DFT results

Calculations on a surface Co atom (bonded to 9 Co, and to Cl of the adsorbate; 0.1 Å above the adsorbate-free surface's top heavy atom; one of 7 alike) beside reacted Si2Cl6 (split into Cl3Si2 (on Co) and 3 × Cl (on Co)) on bare Co(0001) surface (coverage 1.19 per nm²) with r2SCAN on r2SCAN+rVV10 geometries (remark: other products may be lower) yield a ground-state Bader charge of Co of 0.20 e, a Bader charge of Co with the core hole (hole charge included) of 0.05 e, a ground-state local spin moment of Co of 1.93 μB, a local spin magnetic moment on Co in the core-hole state of 0.53 μB and an initial-state Co 2p3/2 CLS range over like atoms (max − min) of 0.08 eV.

Calculations on a surface Co atom (bonded to 7 Si, and to Cl of the adsorbate; 0.5 Å below the adsorbate-free surface's top heavy atom) beside reacted SiMe2Cl2 (split into C2H6ClSi (on Co) and Cl (on Co and Si)) on clean Si-Co-Si trilayer-terminated CoSi₂(111) (coverage 0.91 per nm²) with r2SCAN on r2SCAN+rVV10 geometries (remark: other products may be lower) yield a ground-state Bader charge of Co of -0.76 e and a Bader charge of Co with the core hole (hole charge included) of -0.52 e.